Calculated properties

BaWN3 (C2/m, monoclinic), (010) facet, 7.7 Å film by r2SCAN+D3(BJ)+SOC (remark: doubtful: it includes the strain energy of another functional's geometry) => surface energy γ 0.9 J/m^2
CoPTe (P2_1/c, monoclinic), (001) facet, 11.5 Å film by r2SCAN (remark: doubtful: it includes the strain energy of another functional's geometry) => surface energy γ 0.8 J/m^2
SiP (P-3m1, trigonal), neutral vacant P site, 36-atom cell by HSE06+D3(BJ) (remark: doubtful) => net spin magnetisation per cell 0.250 Bohr magnetons, maximum local spin moment 0.013 Bohr magnetons
NiPt (C2/m, monoclinic), neutral vacant Pt site (next to 8 Ni and 4 Pt), 32-atom cell by r2SCAN => average outward breathing displacement of the defect's nearest neighbours -0.062 Å, maximum host-atom displacement 0.130 Å
InNiGe (F-43m, cubic), (110) facet, 4.2 Å film by HSE06 => calculated energy gap 0.0 eV
TiBrCl (Cm, monoclinic) by r2SCAN+D3(BJ) (remark: doubtful) => me* 1.14 m₀
AuAgCu2 (Pmmm, orthorhombic), (110) facet, 4.4 Å film by r2SCAN => surface energy γ 1.1 J/m^2
Ta5Mo2 (C2/m, monoclinic) by PBEsol => formation energy from the elements -0.1 eV atom⁻¹
Ti4Ru (R-3m, rhombohedral), (10-10) facet, 7.7 Å film by r2SCAN => near-Fermi-level density of states (DOS, window half-width ≈ 0.2 eV) 1.121 states/eV per atom
Ti3MoC3N (R3m, rhombohedral) by PET-OMat-S (machine-learned potential) => formation energy from the elements -0.9 eV atom⁻¹
V2S3 (R-3c), (11-20) surface, 11.2 Å film by HSE06 => maximum local spin moment 1.944 Bohr magnetons
Ag2GaBS4 (I-4, tetragonal) by PET-MAD-S 1.6 (machine-learned potential) => Hill shear modulus 18.37 GPa, VRH-averaged elastic modulus E 50.87 GPa, C11 101.9 GPa, C12 62.86 GPa, C13 61.58 GPa, C33 87.69 GPa
NbPd8, (100) film, about 8 Å thick ({110} on the underlying cubic axes), with Pt for the outermost Pd by rMS-RPBEl => work function 5.2 eV
HMnCl3 (P-1, triclinic), free-standing 2D crystal, 1 layer by r2SCAN (remark: not the ground state) => electron affinity χ 3.6 eV
CsRbNa2Cd2O4 (C2) by PBEsol => average volume per atom 18 Å^3/atom
honeycomb layered Na3SbCo2O6, (010) facet, 4.5 Å film by HSE06 (remark: doubtful: the result may owe much to the strain of another method's geometry) => electron affinity χ 2.0 eV